Computed values

1. Cr5N6 (P63/mcm), interstitial C: DFT (r2SCAN) binding energy (BE) of one additional C atom -2.69 eV, relaxation volume Ω_rel of an interstitial carbon atom 12.2 Å^3, net cell magnetic moment change ΔM for one added C atom 2 μB
2. Au4Pd3La2 (Fmmm): DFT (r2SCAN) volume per atom 20 A^3/atom
3. CdPdGd(11-21) slab (P-62m): DFT (r2SCAN) γ_surf 1.0 J m-2
4. α-diarsenic triselenide, Zn incorporated on the As sublattice: the study of a defect (r2SCAN+rVV10, against HSE06's band edges, with one trapped carrier's self-interaction removed) E_f(defect) at E_F = (E_V + E_C)/2 for the most favorable chemical potentials 0.97 eV